DFT results

compound, case, functional, remark, result
dissociation of adsorbed CHCHCCCH2CHC into adsorbed CCHCH2CCCHC and H on Ir(111), -, RPBE//rev-vdW-DF2, -, forward activation barrier from the adsorbed reactant 0.89 eV
the reaction Mo(CH2CHCH2)Cp(CO)2* → Mo(CH2CHCH2)(CO)2* + (Cp)* on Mo(110) precovered with 1.7 (Cp) per nm², 1.75 nm² cell, RPBE//rev-vdW-DF2, "an adsorbed state may be short-lived; a lower path may have been missed; only an estimate, as no saddle converged; DFT didn't follow the whole path", forward activation barrier from the adsorbed reactant 2.02 eV
the reaction TaNI* → TaI* + N* on N-terminated ε-TaN(10-11), -, optB88-vdW//rev-vdW-DF2, the same calculation in rev-vdW-DF2 missed its lab check; the saddle has no imaginary mode on a rigid slab, forward activation barrier from the adsorbed reactant 1.33 eV
dissociation of adsorbed CH3OH into adsorbed CH2OH and H on the Al/Sc-terminated Al3Sc(111) surface, -, RPBE//rev-vdW-DF2, -, "forward activation barrier from the adsorbed reactant 1.65 eV; Ea,app (from the gas-phase reactant) 1.24 eV"
reaction Al(iPr-amd)* → Al* + iPr-amd* on Al/Co-terminated CoAl(110), "iPr-amd: N,N'-diisopropylacetamidinate", RPBE//rev-vdW-DF2, the program warned about an electronic state; DFT didn't follow the whole path, forward activation barrier from the adsorbed reactant 2.94 eV
dissociation of adsorbed HCOOH into adsorbed COOH and H on Ru(10-11), -, rev-vdW-DF2, this method missed its lab check, "forward activation barrier from the adsorbed reactant 0.09 eV; Ea,app (from the gas-phase reactant) -0.99 eV"
decomposition of adsorbed SiI3OCH(CH2N(CH3)2)(CH3) to adsorbed dmap and adsorbed SiI3 on the Ni/Si-terminated (111) surface of NiSi, dmap: 1-dimethylamino-2-propoxide, RPBE//rev-vdW-DF2, "a lower path, on which other bonds change too, may exist; it probably has a faster way to split; only an estimate, as no saddle converged", "forward activation barrier from the adsorbed reactant 1.55 eV; Ea,app (from the gas-phase reactant) 1.63 eV"
the reaction Ni(NO)* → Ni* + NO* on Al/Ni-terminated NiAl(110), -, optB88-vdW//rev-vdW-DF2, the same calculation in rev-vdW-DF2 missed its lab check; an earlier saddle may be higher, forward activation barrier from the adsorbed reactant 0.68 eV
cyclo[CCHCHCHCH]* -> CHCHCHCHC* on Al/Ir-terminated IrAl(110), -, optB88-vdW//rev-vdW-DF2, the same calculation in rev-vdW-DF2 missed its lab check, forward activation barrier from the adsorbed reactant 0.88 eV
H loss from SiH4* to form SiH3* and H* on the Si-terminated (112) facet of tetragonal-phase MoSi2 already carrying 16.9 Si adatoms per nm², periodic surface cell of 1.24 square nanometres, RPBE//rev-vdW-DF2, "the surface itself rearranges; the layer rearranges into a lower form than its reference; the layer has a lower arrangement that the search missed; counts from the reactant's rearranged layer; the reactant is unbound in this method, so this means little", forward activation barrier from the adsorbed reactant 0.46 eV
dissociation of adsorbed SiCl2OC(CH3)(CHC(CH3)(O)) into adsorbed SiClOC(CH3)(CHC(CH3)(O)) and an adsorbed Cl atom on the Si-terminated (111) surface of NiSi2, -, rev-vdW-DF2, this method missed its lab check, forward activation barrier from the adsorbed reactant 0.64 eV
*CH3CH2CH2CH3 → *CH3CH2CH2CH2 + *H on C54-TiSi2(111) (Si-terminated), -, RPBE//rev-vdW-DF2, "the reactant is unbound in this method, so this means little", forward activation barrier from the adsorbed reactant 1.79 eV
CH2N_ads → HCN_ads + H_ads on aluminum-terminated Al3Ti(110), -, r²SCAN+rVV10//rev-vdW-DF2, the same calculation in rev-vdW-DF2 missed its lab check, forward activation barrier from the adsorbed reactant 1.26 eV
dissociation of adsorbed CH2CCHC into adsorbed CHCCHC and H on Rh(111), -, RPBE//rev-vdW-DF2, -, forward activation barrier from the adsorbed reactant 0.83 eV
Si-terminated Mo3Si(110) surface reaction Cp → cyclo[CCHCHCHCH] + H (all species adsorbed), -, optB88-vdW//rev-vdW-DF2, the same calculation in rev-vdW-DF2 missed its lab check, forward activation barrier from the adsorbed reactant 1.05 eV
CHOH_ads → HCO_ads + H_ads on silicon-terminated CoSi2(111), -, r²SCAN+rVV10//rev-vdW-DF2, the same calculation in rev-vdW-DF2 missed its lab check, forward activation barrier from the adsorbed reactant 0.74 eV